Simulation summary

Within rev-vdW-DF2, SiHBr/C54-TiSi2(131) (Si/Ti-terminated, axis convention a < b < c) (remark: some starts fell apart, so it may be short-lived) is found to have a shortest bond from adsorbate Si to surface Si of 2.33 Å, a shortest bond from adsorbate Si to surface Ti of 2.62 Å, a shortest bond from adsorbate H to surface Ti of 2.05 Å, a shortest bond from adsorbate Br to surface Ti of 2.73 Å, a Si-H bond length within the adsorbate of 1.62 Å and a Si-Br bond length within the adsorbate of 2.41 Å. Within rev-vdW-DF2, SiCl3 adsorbed on Si-terminated hexagonal MoSi2(10-11) is found to have a shortest bond from adsorbate Si to surface Si of 2.39 Å and a longest Cl-Si bond length within the adsorbate of 2.08 Å.